YZrB$_{4}$(11-20) surface [P6/mmm], 8.0 Å slab by HSE -> WF 3.34 eV
Ti$_{5}$In$_{2}$Sb(100) surface [I4/mmm], 6.2 Å slab by r²SCAN -> WF 4.16 eV
Pt, (111) surface slab, t ≈ 9 Å, outermost Pt atoms replaced with Co by r²SCAN -> WF 4.47 eV
PtAl$_{4}$Ge(101) surface [P4/mmm], 13.8 Å slab by r2SCAN+SOC -> WF 3.97 eV
Nb$_{3}$Ru$_{4}$Cu(100) surface [I4/mmm], 4.4 Å slab by GGA-PBEsol -> WF 4.57 eV
BaFeRhAs2 [I-4m2], (100) surface, 6.0 Å film by r2SCAN+rVV10 -> WF 3.45 eV
RhCuSe$_{4}$(100) surface [P2/m], 9.6 Å slab by HSE -> WF 6.03 eV
Rh(0001) surface [R-3m], 13.1 Å slab by HSE -> WF 4.86 eV [experiment: Rh (phase not stated): work function 4.8 eV (Richardson constant also fitted, thermionic emission)]